DFT results

LDA gives Cu4W3NbTi4 (space group #107) an electronic density of states near the Fermi level (within about 0.4 eV) of 0.679 states/eV per atom.

PBEsol predicts that Mo substituting for V in V2WB6 (space group P6/mmm) (1 in 6) has an electronic density of states near the Fermi level (within about 0.4 eV) of 0.464 states/eV per atom.

r2SCAN predicts that Hf substituting for Zr (14-fold site) in Zr4In2N (space group I41/amd) (1 in 16) has an electronic density of states near the Fermi level (within about 0.4 eV) of 0.569 states/eV per atom.

HSE06 gives a neutral Ca_Au center (next to 10 Au and 2 Ca) in Au7Ca (space group #225) (periodic cell with 32 atoms) an electronic density of states near the Fermi level (within about 0.4 eV) of 0.270 states/eV per atom.

r2SCAN predicts that a neutral Rh vacancy in VRh3 (space group P63/mmc) (24-atom cell) has an electronic density of states near the Fermi level (within about 0.4 eV) of 0.813 states/eV per atom.

PBEsol predicts that an O_N center in InIrCa2N (space group #123) (substitution level 1/6) has an electronic density of states near the Fermi level (within about 0.4 eV) of 0.431 states/eV per atom.

r2SCAN gives F substituting for S (next to 1 Mg, 1 Sc and 2 Ti) in MgScTiS4 (space group Imma) (12.5% F) an electronic density of states near the Fermi level (within about 0.4 eV) of 0.202 states/eV per atom, a spin polarisation in the vicinity of the Fermi level of 85.29 %, a total magnetization of the cell of 3 μ_B and a max. atomic spin moment m_s of 1.119 μ_B.

r2SCAN gives V3SiGe5 (space group #5) an electronic density of states near the Fermi level (within about 0.4 eV) of 0.481 states/eV per atom and an enthalpy of mixing ΔH_mix from the P6422 end members VSi2 and VGe2 of 16.79 meV/atom.